The reaction Mg(C5H5)2(g) + H* → MgC5H5* + C5H6(g) (exchange with a surface group; the molecule's C atom bonds to the surface group's H atom, and the rest of the molecule stays on the surface) at a surface P atom on H-terminated GaP(001)-(2×2) (one H on each dimer, 1.18 nm² cell) was studied in RPBE//r2SCAN+rVV10 (remark: not checked against measurements), where its activation energy from the adsorbed state equals 1.10 eV, its transition-state energy relative to the separated reactants equals 1.85 eV, its backward barrier from the adsorbed products equals 1.14 eV and its overall reaction barrier, maximum energy rise from any state to a subsequent state, including product desorption equals 1.85 eV.
Within ωB97M(2)//PBE0-D3(BJ), the gas-phase reaction LaBr → La + Br (remark: not checked against measurements; a ground state's spin is unsure; spin-orbit coupling is treated only roughly) is found to have a ΔH$_{diss}$(298 K) of the bond of 432.2 kJ/mol.
A vacancy of Si next to interstitial Cl in diamond cubic Si in Fd-3m (in its lowest form at each charge) was studied in HSE06 (remark: a charge isn't stable at this strain), where its strain-induced change in formation energy of the defect in charge state +2 with the Fermi level at the valence band maximum, most favourable orientation, (001) biaxial strain of -2% equals 256 meV and its strain-induced change in formation energy of the defect in charge state +2 with the Fermi level at the valence band maximum, most favourable orientation, (001) biaxial strain of +2% equals 91 meV.
Within LAK ΔSCF on r2SCAN geometries, an O atom (neighbours Ga at 1.96 Å (which has 5 O), In at 2.16 Å (5 O), In at 2.19 Å (6 O), In at 2.21 Å (4 O); 2.52 Å from the defect) at an O vacancy holding one H (charge +1; as H on metal; the missing O was bonded to 3 Ga; nearest metals Ga at 1.6 Å, Ga at 2.1 Å, Ga at 2.7 Å, Ga at 2.8 Å and In at 3.3 Å) in a-InGaZnO$_{4}$ (cooling rate 3 K/ps) (remark: not checked against measurements; a learned potential made the glass; includes a lasting rearrangement of the glass; without the cell's charged background, about 0.2 eV higher per unit of positive charge) is found to have an E$_{B}$(O 1s) − ⟨E$_{B}$(O 1s, defect-free film)⟩ of -0.02 eV.